Simulation summary

- NaMnCl3 [R-3], -3% biaxial strain in the (11-20) plane: HSE06 hybrid DFT (remark: without LO-TO splitting) highest-frequency Γ mode without LO–TO splitting 251 1/cm
- SrPdZn4 [P-6m2]: HSE12s calculated E_gap 0.00 eV
- Mg2ScSn [P4/mmm], at 4 GPa: GGA-PBEsol lowest optical-branch frequency at the BZ center (negative for an imaginary mode) 156.2 1/cm
- HfZrTi2As2 [I4mm], at 10 GPa: MACE-MPA-0 (machine-learned potential) (remark: without LO-TO splitting) highest-frequency Γ mode without LO–TO splitting 343 1/cm
- RbSe [Immm]: DD-PBE0 calculated minimum direct band gap 3.547 eV
- VMn2Al [I4/mmm]: PBEsol+DMFT max. long-lived d moment (PM state) 1.499 Bohr magnetons, largest instantaneous d-shell magnetic moment 2.501 Bohr magnetons, effective mass enhancement 2.921
- InAl2AsSb2 [P3m1]: DFT-LDA lowest optical-branch frequency at the BZ center (negative for an imaginary mode) 35.15 1/cm
- Ba2TiPbO6 [Amm2]: GGA-PBEsol shear modulus (VRH average) 65.91 GPa, Hill-averaged Young's modulus 165.3 GPa, Poisson's ratio (Voigt–Reuss–Hill average) 0.254, isotropic aggregate V_P 5.262 km s⁻¹, transverse wave speed c_T in a polycrystalline solid 3.022 km s⁻¹
- vanadium aluminum carbide MAX phase, -3% uniaxial strain along [11-20]: optB88-vdW (remark: without LO-TO splitting) highest-frequency Γ mode without LO–TO splitting 711 1/cm
- cesium iodide (CsI) [P6_3/mmc]: r2SCAN meta-GGA calculated minimum direct band gap 4.298 eV; vs experimental value: CsI (Pm-3m): band gap = 6.4 eV
- Ruddlesden-Popper barium orthostannate [I4/mmm]: DD-RSH-CAM calculated minimum direct band gap 6.077 eV
- TaTiW8 [P-1]: DFT-LDA (remark: doubtful: it includes the strain energy of another functional's geometry) E_mix (ref. TiW4 and TaW4, both C2/m) -4.032 meV per atom
- Mg2AgGaTe4 [I-42m], +4.5% uniaxial strain along [001]: r2SCAN+SOC cell volume per atom 32.6 Å3/atom
- PdPt2Sb2 [R-3m], -2% uniaxial strain along [1-100]: GGA-PBEsol average DOS within approximately ±0.2 eV of the Fermi level 0.364 states/eV per atom, strain energy 1.465 meV per atom, stress along the uniaxial loading direction (positive for tension) -1.179 GPa
- Na2Mg2SbAs [P4/nmm], 2 + 2 superlattice: GGA-PBEsol incompressibility 32 GPa
- Mg3GeSe4 [I-42m]: GGA-PBEsol hole conductivity effective mass (directional harmonic mean) 0.732 mₑ, C11 53.41 GPa, C12 41.36 GPa, C13 41.21 GPa, C33 53.76 GPa